Calculated properties

When Be6 Cd2 S5 Te3 (No. 156) is calculated with HSE06, the computed band gap is 0.61 eV.
We ran HSE06 on Pd1 Pt5 Ta4 (No. 123) (uniaxial [100] strain of +4.5%) and found that its computed band gap is 0.00 eV.
When Si2S3Se (P-1) (P-1 order with 0% unlike pairs) is calculated with LDA (remark: doubtful: it includes the strain energy of another functional's geometry), the energy relative to the Cm order is -1.727 meV/atom.
We ran GW (G0W0@PBEsol) on Mg2 O6 Ti1 Zr1 (No. 146) (ε$_{biax}$ = +2.4% in the (11$\bar{2}$0) plane, all other strains zero) and found that its computed band gap is 5.57 eV.